BN, Si substituting for B in a sheet, 25% Si
functional: HSEsol
remark: doubtful
valence band maximum below the vacuum level: 5.2 eV